First-principles data

Within ωB97M-V/SMD//B3LYP-D4 with no outer waters, [Cu(CO3)(H2O)4] in water (distorted octahedral, doublet, ligand bound by 2 O; ligand, in any protonation state: carbonate) is found to have an IAO charge on Cu of 1.37 e, a Σq_IAO over the CO3 ligand of -1.62 e, an average IAO charge per water ligand of 0.06 e, a q_IAO(most positive H) of 0.438 e and an unpaired spin population on the Cu atom of 0.71.
the aqueous equilibrium [Ta(O2)(OH)4(H2O)]⁻ + H2O2 ⇌ [Ta(O2)2(OH)2(H2O)]⁻ + 2 H2O (ligand, in any protonation state: peroxide) was studied in PBE0-D3(BJ)/SMD//B3LYP-D4 with no outer waters (remark: not checked against measurements, and ωB97M-V/SMD's mean absolute error on binding constants is 8.1 log units), where its decadic logarithm of Keq at 25 °C equals 6.7.
Pt8In2As in P4/mmm (r2SCAN structure) was studied in r2SCAN + Boltzmann transport with a constant relaxation time (remark: this method missed its lab check on Hall coefficients for a constant mean free path), where its low-field Hall coefficient R0 for H ∥ a at T = 295 K equals 5.62 ×10⁻¹⁰ m³/C, its RH (ordinary, B → 0, B ∥ c, T = 295 K, negative if electron-like) equals 9.56 ×10⁻¹⁰ m³/C and its ordinary Hall effect (OHE) coefficient averaged over orientations at 295 K (weak field, negative for electrons) equals 6.93 ×10⁻¹⁰ m³/C.
the vanadium–cesium neutral-atom pair in isolation (lowest electronic state found, unrestricted calculation) was studied in scalar-relativistic r2SCAN, where its net number of unpaired electrons at 0.3 Å equals 0.00, its net number of unpaired electrons at 0.35 Å equals 2, its net number of unpaired electrons at 0.4 Å equals 4, its net number of unpaired electrons at 0.45 Å equals 2, its net number of unpaired electrons at 0.5 Å equals 2 and its net number of unpaired electrons at 0.6 Å equals 2.
Within r2SCAN, a Gd_Ga center in ZB gallium monoarsenide (electrically neutral) is found to have an interatomic separation r(Gd-As) for the 4 As atoms closest to Gd of 2.73 Å and a stretching force constant between gadolinium and each of its 4 nearest arsenic atoms of 7.4 eV/Å².
the reaction Ru(CH3)Cp(CO)2* → Ru(CH3)(CO)2* + (Cp)* on Ru(0001) was studied in harmonic transition-state theory on RPBE//rev-vdW-DF2 (remark: it probably has a faster way to split; DFT didn't follow the whole path), where its log10(kf/s⁻¹) at 200 °C equals 5.4, its log10(kf/s⁻¹) at 300 °C equals 6.8, its log10(kf/s⁻¹) at 400 °C equals 7.8, its common logarithm of the rate constant of the back reaction in s⁻¹ per site, at 300 °C and unit coverages equals -2.1 and its log10 of the reactive sticking coefficient at 300 °C equals -8.8.
Within LAK on r2SCAN geometries, an O atom (neighbours Zn at 1.93 Å (which has 5 O), In at 2.03 Å (4 O), In at 2.08 Å (5 O); 3.21 Å from the defect) at an O vacancy (charge +1; the missing O was bonded to 1 In and 2 Zn; nearest metals Zn at 1.5 Å, In at 2.0 Å, Zn at 2.6 Å, Zn at 3.3 Å and Zn at 3.4 Å) in amorphous In-Ga-Zn oxide (In:Ga:Zn = 2:1:3) (remark: a learned potential made the glass; it may ionize in a larger cell; this form is never the stable one in HSE06) is found to have a s contribution to the local spin moment in the PAW sphere of 0.006 electrons and a np↑ − np↓ within the atomic PAW sphere of 0.069 electrons.
CH3NH2 on the (111) surface of molybdenum was studied in RPBE//rev-vdW-DF2 (remark: the same calculation in rev-vdW-DF2 missed its lab check), where its adsorbate binding energy (negative = attractive) equals -0.72 eV and its ΔEf (vs. CH4(g), NH3(g), H2(g)) equals 0.44 eV.